SSe2TeZn4 [Pm] / vdW-DF3-opt1 (remark: doubtful: it includes the strain energy of another functional's geometry) / mixing enthalpy with respect to R3m Zn2SeTe and R3m Zn2SeS 17.29 meV/atom